Simulation summary

| Formula | Symmetry | System | measured | Theory | Remark | Result |
|---|---|---|---|---|---|---|
| MeOH adsorbed on fluorinated anatase TiO2(101), with 5.2 terminal F and 5.2 bridging F per nm² | - | coverage 0.86 per nm², intact | - | RPBE-D3//r2SCAN+rVV10 | not checked against measurements | adsorption energy (negative if bound) -0.33 eV |
| slab of Si(111) whose top-layer atoms are each capped with one H | - | etch step (*Si)GeH2F + HCl(g) → *SiH + GeH2ClF(g) (HCl breaking the last Ge-Si back bond), 1.15 nm² cell | - | rev-vdW-DF2//r2SCAN+rVV10 | not checked against measurements | adsorption energy before reaction (negative if bound) -0.31 eV; reaction energy (from the separated reactants to the separated products) -0.22 eV; reaction energy (from the separated reactants to the adsorbed products, before desorption) -0.40 eV; desorption energy of the gaseous product 0.19 eV |
| clean Cu(111) | - | reaction HfCp(NMe2)3 → Hf(C5H5)(NMe2)2* + NMe2* (HfCp(NMe2)3 = (cyclopentadienyl)tris(dimethylamido)hafnium) at a full inhibitor layer of methanesulfonic acid (bound by MeSO3H → CH3SO3* + ½ H2; 5.4 per nm²), less one molecule per cell,, 1.48 nm² cell, gas at 10 Pa | - | transition-state theory on optB88-vdW//r2SCAN+rVV10 | not checked against measurements; an unconfirmed saddle; the inhibitors move aside, over an unknown barrier; the reference layer relaxed to a lower form; with estimated vibrations | log10 of the rate constant of the reaction from the adsorbed state in s⁻¹ (250 °C) -5.5 |
| 4H-SiC | P63mc | Au on C's site, 4H polytype, hexagonal (h) C site, charge +1, no free-carrier scattering, 1e20 defects/cm³ | - | HSE06 (partly with r2SCAN force constants) + T-matrix and Boltzmann transport | the same calculation in r2SCAN missed its lab check on dopants that give free carriers; the defect's scattering is probably a little low; from a small supercell, whose images affect the defect strongly | lattice thermal conductivity at 300 K (perpendicular to c) 86.3 W/(m K); lattice thermal conductivity at 300 K (along c) 81.9 W/(m K) |
| Ti(HN(CH3)2)CpN adsorbed on N/Ti-terminated TiN(100) | - | - | - | optB88-vdW//rev-vdW-DF2 | the same calculation in rev-vdW-DF2 missed its lab check | formation energy (against Ti(s), CH4(g), NH3(g) and H2(g)) 4.73 eV |
| yttrium-doped, cation-deficient Zn0.67Mg0.33O, hexagonal BN-like polymorph with planarity enforced, 8.33% dopant and 4.17% compensating vacancies on cation sites | - | stress-free, one quasi-random Zn26Mg16Y4O48 cell | - | HSE06 on r2SCAN+rVV10 geometries | this method missed its lab check | calculated band gap (counting any defect levels) 3.07 eV |
| initially bare amorphous HfO2, after adsorbing 2.5 HCl per nm² | - | reaction HCl(g) → HCl(surface, split or whole), 1.20 nm² cell | - | r2SCAN+rVV10 | not checked against measurements; a rebuilt layer, which a real surface needn't reach; one patch of a glass that a learned potential made | mean reaction energy (from zero up to this coverage) -2.10 eV; mean reaction energy (from 0.8 per nm² up to this coverage) -1.78 eV |
| clean Mo(110) | - | MoCl5 adsorbed on a full inhibitor layer of pyrrole (bound by pyrrole → C4H4N* + ½ H2; 4.6 per nm²), 1.54 nm² cell | - | r2SCAN+rVV10 | the adsorbed precursor is ionized, so this holds only at about one per cell | shortest distance from the molecule's Cl to an inhibitor's H 2.58 Å; height of the precursor's Mo above the undisturbed layer's top heavy atom 1.1 Å; net Bader charge of the adsorbed molecule -0.88 e |
| β-Si3N4(0001) with 6.0 NH2 and 6.0 NH per nm² | - | Al atom (in C4H10AlO; bonded to O and C, and to 3 N of the surface) of the adsorbed product of the step N-H* + AlMe2(OiPr) → N-AlMe(OiPr)* + CH4, coverage 0.67 per nm² | - | PBEsol ΔSCF on r2SCAN+rVV10 geometries | not checked against measurements; the product may have lower forms | core-level Al 2p3/2 binding-energy shift (relative to Al bonded to O and 2 C in gaseous AlMe2(OiPr)) -2.28 eV |
| reaction Ti(N(CH3)2)2Cl2* + H* → Ti(N(CH3)2)2Cl* + HCl* on C54-TiSi2(111) | - | - | - | non-spin-polarized r2SCAN+rVV10//rev-vdW-DF2 in VASP | the same calculation in rev-vdW-DF2 missed its lab check; these minima needn't be the lowest | forward barrier from the local minimum just before the transition state 1.928 eV; reverse barrier from the local minimum just after the transition state 0.462 eV |
| BaRh2Si2 | P21/c | r2SCAN structure, axes b < c < a | - | PBEsol + Boltzmann transport with a constant mean free path | the same calculation in r2SCAN missed its lab check; the mean Hall coefficient's sign depends on the scattering that is assumed; so anisotropic that a polycrystal's value can lie far from the mean | ordinary weak-field Hall coefficient at 295 K (negative if electron-like) (averaged over directions) 0.494 ×10⁻¹⁰ m³/C |
| gaseous Ru(CO)(NH3) | - | name: ammine(carbonyl)ruthenium | - | ωB97M-V//ωB97X-D3(BJ) | - | change in the anion's energy on relaxing from the neutral's geometry -0.04 eV |
| amorphous 10:1:1 indium-gallium-zinc oxide | - | 10 O atoms (those within 4 Å of the defect) at an O vacancy (charge +2; the missing O was bonded to 4 In; nearest metals In at 2.1 Å, In at 2.4 Å, In at 2.6 Å, In at 2.6 Å and Zn at 3.4 Å) | - | r2SCAN | not checked against measurements; a learned potential made the glass; without the cell's charged background, about 0.2 eV higher per unit of positive charge | mean initial-state O 1s binding-energy shift (relative to the same atoms without the defect) 0.27 eV |
| ZnInGaO4 | R3m | point defect Sb_{Ga}, in the growth that favours it most, with chemical potentials relative to the elements of -0.29 eV for Sb and -2.16 eV for Ga | - | r2SCAN with HSE06 band edges | not checked against measurements | formation energy with Fermi level at valence band top (charge +2) -3.37 eV; formation energy with Fermi level at valence band top (charge 0) 1.78 eV |
| the first intermediate in the aqueous cleavage of the B-O bond of B(OH)F-OSi(OH)3 (a cluster model of borosilicate glass) by water | - | 3 further explicit waters, in pure water, associative path; at this point: adduct | - | ωB97M-V/SMD//B3LYP-D4 | - | B-O Wiberg bond order (bond to the leaving group) 0.82; intrinsic atomic orbital charge on the central B 0.97 e; intrinsic atomic orbital charge on the leaving O -0.90 e |
| wurtzite GaN | P63mc | Si on N's site, net spin 2 μB at charge +1 and 1 μB at charge 0 | GaN (P63mc): defect level below the conduction band = 0.4 eV (for Si, deep trap associated with Si, not the shallow donor); GaN (wurtzite, P63mc): defect level below the conduction band = 29 meV (for Si, donor, infrared spectroscopy) | HISS | one charge is never the lowest (negative U); the same atoms are lower as another defect; this method missed its lab check | transition level above valence band (+1/0) 1.52 eV; transition level below conduction band (+1/0) 2.54 eV |
| Si0.5Ge0.5(100)-(2×1), with one H on each dimer atom | - | surface Ge atom (bonded to H, Si and Ge, and to In of the adsorbate; 0.2 Å above the adsorbate-free surface's top heavy atom; one of 2 alike) beside reacted InMe3 (split into CH3In (on Ge) and 2 × CH3 (on Si)), coverage 0.82 per nm² | - | HSE06 ΔSCF on r2SCAN+rVV10 geometries | its lab check passed, but had no case like this; one random arrangement of the alloy; a 3p hole stands in for the 3d one; other products may be lower | core-level Ge 3d5/2 binding energy (from the vacuum level of the adsorbate-free surface, calibrated to one measured line) 33.70 eV; core-level Ge 3d5/2 binding-energy shift (relative to the substrate's own line) 0.01 eV |
| clean W(110) | - | methoxo(methyl)bis(methylcyclopentadienyl)hafnium adsorbed on a full inhibitor layer of (dimethylamino)trimethylsilane (bound by SiMe3(NMe2) → SiC5H14N* + ½ H2; 2.0 per nm²), 1.48 nm² cell | - | r2SCAN+rVV10 | - | shortest distance from the molecule's C to an inhibitor's H 2.53 Å; height of the precursor's Hf above the undisturbed layer's top heavy atom 3.0 Å; net Bader charge of the adsorbed molecule 0.00 e |
| aqueous conversion of [Ru(CH3N5)2(OH)2(H2O)2]⁺ (octahedral, doublet, ligand bound by 2 ring N, protonated at ring N ×2) to [Ru(CH2N5)(CH3N5)(OH)(H2O)3]⁺ (octahedral, doublet, ligand bound by 2 ring N, protonated at ring N) | - | balanced by liquid water; ligand, in any protonation state: 5-aminotetrazolate | - | ωB97M-V/SMD//B3LYP-D4 with no outer waters | not checked against measurements | standard Gibbs energy change at 25 °C 13.1 kJ/mol |
| amorphous SiO2 with 4.1 OH per nm² | - | band of the bend of OH bonded to Si (mixed with the motion of the slab's own bonds; antisymmetric Si-O stretch of OH bonded to Si; the 2nd highest in wavenumber of 4 such; 2 modes per cell), 1.5 nm² cell | - | rev-vdW-DF2 | not checked against measurements; one small patch, and a learned potential made the glass | infrared intensity (per cell, field normal to the surface) 0.2 km/mol |
| near-interfacial V_O in an amorphous SiO2/InGaZnO4 bilayer, both layers amorphous | - | 1.3 Å into the amorphous InGaZnO4 from interface 1 | - | HSE06 | one site in one model; a metastable level; the glass itself may hold the carrier; this method missed its lab check | transition level above valence band of amorphous InGaZnO4 (+1/0) 2.14 eV |
| clean Pt(111) | - | Ru atom (in O3Ru; bonded to 3 O, and to Pt of the surface) of the adsorbed product of the step RuO4 → RuO3* + O*, coverage 0.94 per nm² | - | RPBE ΔSCF on r2SCAN+rVV10 geometries | not checked against measurements; the program warned about the relaxation's electronic state; the product may have lower forms; less sure for a transition metal in a compound | core-level Ru 3d5/2 binding-energy shift (relative to Ru bonded to 4 O in gaseous RuO4, after adding the adsorbate-free surface's work function) -7.29 eV |
| amorphous 1:3:6 indium-gallium-zinc oxide | - | O atom (bonded to 2 Ga and 1 Zn; 2.86 Å from the defect) at an O vacancy holding two H (charge +2; as one H on metal and a hydroxyl; the missing O was bonded to 1 In, 1 Ga and 1 Zn; nearest metals Ga at 2.1 Å, Zn at 2.5 Å, In at 2.7 Å, Zn at 3.3 Å and Ga at 3.5 Å) | - | r2SCAN | not checked against measurements; a learned potential made the glass; without the cell's charged background, about 0.2 eV higher per unit of positive charge; with the core hole its sign may differ | initial-state O 1s binding-energy shift (relative to its element's mean in the defect-free film) 0.18 eV; initial-state O 1s binding-energy shift (relative to the same atom without the defect) 0.11 eV |
| thermal atomic layer deposition of IrSi on the silicon-terminated (011) surface of IrSi (lattice parameters b < a < c) from Ir(Me-amd)(CO)2 followed by SiH3CH3 | - | doses: 10 Pa for 2 s then 100 Pa for 10 s, with 5 s purges, Me-amd: N,N'-dimethylacetamidinate | - | a mean-field microkinetic model on rev-vdW-DF2 (worse than guessing on published processes) | this model missed its lab check; growth from the precursor alone may be false; the precursor already loosens a ligand as it lands; the model has no sink for the precursor's carbon, so any that stays limits growth; unlimited, CVD-like growth from an endless supply of gas, off the film's composition, with solid C favoured | net Ir growth per cycle (300 °C) 120 atoms/nm²; net Si growth per cycle (300 °C) 70 atoms/nm² |